Simulation summary

Ba1 Ge4 Rh6 [P-6m2], neutral native Ge interstitial, 33 atoms per supercell, pure elements as reference
functional: PET-MAD-S 1.6 (machine-learned potential)
formation energy E_f: 3.02 eV

VPt2Pd [P4/mmm], neutral V-on-Pd antisite, 32-atom cell
functional: HSE03
mean density of states in a window of roughly ±0.4 eV centred on EF: 0.444 states/eV per atom
near-EF spin polarization: 27.49 %
total magnetic moment per cell: 16.41 μB
largest on-site spin moment: 1.944 μB

SrMg2Pt [Cmcm], (001) surface, 4.1 Å film
functional: PBEsol
surface energy σ: 0.80 J/m²

Ga1 Ni8 Pt2 [C2/m]
functional: HSE06
calculated bandgap: 0.00 eV